formula	space group	theory	remark	E<sub>form</sub> [eV atom⁻¹]	experimental value
La<sub>2</sub>S<sub>2</sub>Se	Immm	r2SCAN meta-GGA	-	-2.42	-
Sc<sub>2</sub>TiPd<sub>3</sub>	Cmmm	HSE06 hybrid DFT	-	-0.88	-
Au<sub>2</sub>InGaO<sub>4</sub>	Pmma	r2SCAN meta-GGA	-	-1.22	-
Ga3AlAs2Sb2	P3m1	optPBE-vdW	-	-0.25	-
Cs<sub>2</sub>Ca<sub>2</sub>Br<sub>5</sub>Cl	Amm2	r2SCAN meta-GGA	-	-2.41	-
Ti<sub>3</sub>MoSi<sub>2</sub>	Cmmm	PET-OMAD-S (machine-learned potential)	-	-0.61	-
Sc<sub>2</sub>NbSi<sub>2</sub>	P4/mbm	MS-PBEl	-	-0.63	-
BiAlSe<sub>3</sub>	R3m	r2SCAN+rVV10	-	-0.63	-
FrBiBr6	R-3	r2SCAN+rVV10	-	-1.04	-
CuAu<sub>2</sub>In	P4/mmm	r2SCAN meta-GGA	-	-0.10	-
ZnIn<sub>3</sub>BiTe<sub>4</sub>	P1	DFT (PBEsol)	-	-0.23	-
ZrPtO<sub>4</sub>	I4<sub>1</sub>md	WC	doubtful: it includes the strain energy of another functional's geometry	-1.94	-
AsSeBr	P6<sub>3</sub>mc	rev-vdW-DF2	-	-0.40	-
triclinic InAgCl₃Br	P1	DFT-LDA	doubtful: it includes the strain energy of another functional's geometry	-0.92	-
TiHfSi2	Pmc21	vdW-DF3-opt1	doubtful: it includes the strain energy of another functional's geometry	-0.78	-
TiAuZn	P6<sub>3</sub>/mmc	r2SCAN meta-GGA	-	-0.37	-
Li<sub>2</sub>AgAsS<sub>4</sub>	I-42m	DFT (PBEsol)	-	-0.58	-
TaMo<sub>5</sub>	Cmmm	HSE06 hybrid DFT	-	-0.09	-
Zr<sub>3</sub>Si	Pm-3n	DFT-LDA	-	-0.42	Zr3Si (P42/n): formation enthalpy = -52 kcal/mol (single crystal, 298.15 K)
Ba<sub>2</sub>Sr<sub>2</sub>Pd	P4/mmm	DFT (PBEsol)	-	-0.24	-
LiMgSb	P6<sub>3</sub>mc	r2SCAN meta-GGA	-	-0.63	-
BaSr<sub>3</sub>Mg<sub>2</sub>P<sub>4</sub>	Cm	mBEEF	-	-1.18	-
PdCuGa<sub>2</sub>	Fm-3m	DFT (PBEsol)	-	-0.31	-
SrCaPt2Al	Imm2	rev-vdW-DF2	doubtful: it includes the strain energy of another functional's geometry	-0.94	-